First-principles data

Q: What does PET-MAD-S 1.6 (machine-learned potential) give for MoSn3S6Se2 in C2/m, No. 12?
A: The cell volume per atom is 24 Å3/atom.

Task: estimate the rSCAN result for RbPbBi in P63mc, No. 186 (remark: doubtful: it includes the strain energy of another functional's geometry).
Answer: E_form -0.4 eV atom⁻¹

Task: estimate the DFT (r2SCAN) result for V2Si2O7 in Fd-3m, No. 227.
Answer: magnetic moment 0.4 μ_B/atom

Q: What does hybrid DFT (HSE06) give for Mg2Hg3ZnS6 in P3m1, No. 156 (at 1 GPa)?
A: The cell length a is 4.052 Å, the lattice parameter c is 19.83 Å, the mass density is 5.346 g/cm^3, the mean distance to the closest neighbouring atom is 2.455 Å, the minimum first-shell distance around Hg is 2.528 Å and the longest Hg bond length in the first coordination shell is 2.540 Å.